Computed values

Q: What does MACE-MPA-0 (machine-learned potential) give for a neutral lead vacancy (site 2 of 4) in Pb₇STe₆ (space group P1̄, No. 2) (28-atom cell, μ_i = μ_i(pure element))?
A: The formation energy is 1.44 eV.

Task: estimate the DFT-PBEsol result for a neutral gold-on-chromium antisite in AuInCr₄S₈ (space group F4̄3m, No. 216) (28-atom cell, μ_i = μ_i(pure element)).
Answer: formation energy 2.54 eV

Task: estimate the vdW-DF-C09 result for a neutral hafnium vacancy (4-fold site) in HfSnS₃Te (space group Cm, No. 8) (24-atom cell, μ_i = μ_i(pure element)) (remark: doubtful: it includes the strain energy of another functional's geometry).
Answer: formation energy 5.49 eV

Task: estimate the MACE-MPA-0 (machine-learned potential) result for a neutral tin-on-iron antisite (next to 12 Fe and 2 Sn) in Fe₅Sn (space group P3̄m1, No. 164) (Sn-rich limit, 36-atom supercell).
Answer: formation energy 1.15 eV

Task: estimate the DFT-PBEsol result for a neutral potassium vacancy (site 2 of 2) in K₂CoSnO₄ (space group I4̄, No. 82) (32-atom cell, μ_i = μ_i(pure element)).
Answer: formation energy 1.98 eV

Task: estimate the hybrid DFT (HSE06) result for a neutral palladium vacancy in MgPd₄Zn₂Ga (space group P4/mmm, No. 123) (32-atom cell, μ_i = μ_i(pure element)) (remark: doubtful: it includes the strain energy of another functional's geometry).
Answer: formation energy 1.99 eV

Task: estimate the vdW-DF-cx result for a neutral tin-on-nickel antisite (site 1 of 3) in Sr₂Ni₄SnSb₃ (space group P4̄m2, No. 115) (30-atom cell, μ_i = μ_i(pure element)) (remark: doubtful: it includes the strain energy of another functional's geometry).
Answer: formation energy 1.22 eV

Q: What does DFT-PBEsol give for a neutral O vacancy (next to 2 Pt and 1 Sn) in SnPtO4 (space group P2/m) (24-atom cell, from the pure elements)?
A: The formation energy is 2.91 eV.

Q: What does DFT-PBEsol give for a neutral gold vacancy (13-fold site) in Au₄Ag₃Al (space group P4/mmm, No. 123) (32-atom cell, μ_i = μ_i(pure element))?
A: The formation energy is 0.81 eV.

Task: estimate the DFT (r2SCAN) result for a neutral chlorine self-interstitial in MgH₆Cu₃O₆Cl₂ (space group P3̄m1, No. 164) (36-atom cell, μ_i = μ_i(pure element)) (remark: doubtful).
Answer: formation energy 0.66 eV

Task: estimate the DFT (r2SCAN) result for a neutral rhodium-on-tantalum antisite (next to 2 Rh and 12 Ta) in Ta₅Rh (space group Cmmm, No. 65) (Ta-rich limit, 36-atom supercell).
Answer: formation energy 0.90 eV

Q: What does DFT (r2SCAN) give for a neutral cadmium vacancy (site 3 of 5) in MgCd₅S₆ (space group P3m1, No. 156) (48-atom cell, μ_i = μ_i(pure element))?
A: The formation energy is 4.60 eV.

Task: estimate the hybrid DFT (HSE06) result for a neutral cadmium-on-zinc antisite (site 1 of 2) in ordered Cd₀.₅Zn₀.₅Se (space group R3m, No. 160) (32-atom cell, μ_i = μ_i(pure element)) (remark: doubtful: it includes the strain energy of another functional's geometry).
Answer: formation energy 0.25 eV

Task: estimate the rVV10 result for a neutral boron interstitial defect in PdZrMoSe₆ (space group Cm, No. 8) (27-atom cell, μ_i = μ_i(pure element)).
Answer: formation energy 1.37 eV

Task: estimate the hybrid DFT (HSE06) result for a neutral hydrogen interstitial defect in La₆RhSn₂ (space group P31m, No. 157) (27-atom cell, μ_i = μ_i(pure element)) (remark: doubtful: it includes the strain energy of another functional's geometry).
Answer: formation energy -1.03 eV

Task: estimate the MACE-MPA-0 (machine-learned potential) result for a neutral lithium vacancy in NaLiSiH₆ (space group P312, No. 149) (72-atom cell, μ_i = μ_i(pure element)).
Answer: formation energy 1.39 eV

Task: estimate the SevenNet-l3i5+D3(BJ) (machine-learned potential) result for a neutral tellurium vacancy (next to 4 Zn) in MgZn₆Se₅Te₂ (space group R3m, No. 160) (42-atom cell, μ_i = μ_i(pure element)).
Answer: formation energy 2.67 eV

Task: estimate the DFT (r2SCAN) result for a neutral aluminum vacancy in Pd₉Al₂Bi (space group P4/mmm, No. 123) (48-atom cell, μ_i = μ_i(pure element)).
Answer: formation energy 3.53 eV

Task: estimate the DFT-PBEsol result for a neutral Mo vacancy (next to 7 Mo and 7 Nb) in Nb3Mo4 (space group R3m) (28-atom cell, Mo-rich) (remark: doubtful).
Answer: formation energy 4.50 eV

Task: estimate the DFT (LDA) result for a neutral hydrogen interstitial defect in AcZnPO (space group R3̄m, No. 166) (32-atom cell, μ_i = μ_i(pure element)) (remark: doubtful: it includes the strain energy of another functional's geometry).
Answer: formation energy 1.05 eV

Q: What does DFT (r2SCAN) give for a neutral hydrogen interstitial defect in YbAl₂Si₂ (space group P3̄m1, No. 164) (30-atom cell, μ_i = μ_i(pure element))?
A: The formation energy is 0.47 eV.

Task: estimate the PET-OMat-S (machine-learned potential) result for a neutral selenium vacancy in Rb₅RhSeO₂ (space group P4/mmm, No. 123) (36-atom cell, μ_i = μ_i(pure element)).
Answer: formation energy 3.95 eV

Task: estimate the DFT-PBEsol result for a neutral As-on-P antisite (site 2 of 7) in In7AlP7As (space group Pm) (32-atom cell, from the pure elements).
Answer: formation energy 0.12 eV

Task: estimate the PET-OMAD-S (machine-learned potential) result for a neutral Cu-on-W antisite (12-fold site) in W2RuCuAl4 (space group Pmm2) (32-atom cell, from the pure elements).
Answer: formation energy -0.36 eV

Task: estimate the DFT (r2SCAN) result for a neutral tin vacancy in MgGaSnN₃ (space group Cc, No. 9) (36-atom cell, μ_i = μ_i(pure element)).
Answer: formation energy 7.47 eV

Q: What does r²SCAN+D3(BJ) give for a neutral Al vacancy in GaAlSSe2 (space group Cc) (30-atom cell, from the pure elements) (remark: doubtful: it includes the strain energy of another functional's geometry)?
A: The formation energy is 5.06 eV.

Q: What does SevenNet-l3i5 (machine-learned potential) give for a neutral cobalt vacancy in CoAgCu (space group C2/m, No. 12) (36-atom cell, μ_i = μ_i(pure element))?
A: The formation energy is 0.80 eV.

Q: What does r²SCAN+D3(BJ) give for a neutral titanium-on-platinum antisite in ordered TiPtGe₀.₂₅Si₀.₇₅ (space group I4̄2m, No. 121) (24-atom cell, μ_i = μ_i(pure element))?
A: The formation energy is 4.78 eV.

Q: What does PET-OMAD-S (machine-learned potential) give for a neutral selenium-on-sulfur antisite in ordered CdS₀.₅Se₀.₅ (space group Pmmn, No. 59) (32-atom cell, μ_i = μ_i(pure element))?
A: The formation energy is 0.17 eV.

Q: What does DFT-PBEsol give for a neutral chromium vacancy in CrFe₂Ni₉ (space group P4/mmm, No. 123) (48-atom cell, μ_i = μ_i(pure element))?
A: The formation energy is 1.37 eV.

Q: What does PET-OMat-S (machine-learned potential) give for a neutral tungsten vacancy in V₂WSi₆ (space group C222, No. 21) (36-atom cell, μ_i = μ_i(pure element))?
A: The formation energy is 2.96 eV.

Task: estimate the DFT (r2SCAN) result for a neutral gallium self-interstitial in Sr₂Ag₃GaAl₄ (space group P4̄m2, No. 115) (30-atom cell, μ_i = μ_i(pure element)) (remark: doubtful: a label or description may not fit the structure that was computed).
Answer: formation energy 0.92 eV